Computed values

compound, symmetry, theory, result
CaPdGe3, I4mm, DFT-r2SCAN, ΔHf -0.50 eV/atom
tetragonal PrNi4Sn2, "I4/mcm, #140", DFT-r2SCAN, r2SCAN full-QHA average linear CTE at 300 K 13.5 10⁻⁶/K; r²SCAN fraction of the positive part of CTE(300 K) compensated by modes with γi < 0 1 %
trigonal PSF3, "P-3m1, #164", r2SCAN+rVV10, magnetization M 0.00 Bohr magnetons per atom
orthorhombic CdSnAsP, "I212121, #24", "r2SCAN+rVV10 with independent particles and r2SCAN+rVV10's gap, where absorption reaches 1 per μm", E(α = 1 μm⁻¹) 0.61 eV
tetragonal TiCo2Rh, "P4/mmm, #123", "r2SCAN, from the Fermi surface", ⟨ωp⟩ 4.25 eV
InGaO3, R3m, DFT-r2SCAN, electron effective mass 0.23 m0
monoclinic Sr2HgMoO6, "C2/m, #12", DFT-r2SCAN, high-frequency dielectric constant 5.57; min ω_opt(Γ) -40 cm^-1; highest Γ-point phonon frequency including LO–TO splitting 771 cm^-1
rhombohedral CsPbF3, "R3c, #161", DFT-r2SCAN, "maximum electromechanical coupling coefficient k_t² 12.6 %; maximum longitudinal piezoelectric stress coefficient 0.89 C/m²; highest e31,f of a substrate-clamped film 1.06 C/m²; (e31,f²/ε)_max 7.8 GPa; hydrostatic piezoelectric charge coefficient 9.3 pC/N; minimum principal converse piezoelectric coefficient d with the field along the polar axis -9.4 pC/N"